DFT results

* VP2O7 (Fdd2): Boltzmann equation in r²SCAN+U (remark: without scattering by spins) lattice thermal conductivity anisotropy κ_max/κ_min at 600 K (r2SCAN+U, BTE) 1.12, smallest principal value of the lattice thermal conductivity tensor at 600 K from the Boltzmann transport equation with r²SCAN+U 1.64 W/m-K, isotropically averaged lattice contribution to the thermal conductivity at 600 K (DFT+U, r2SCAN functional) 1.80 W/m-K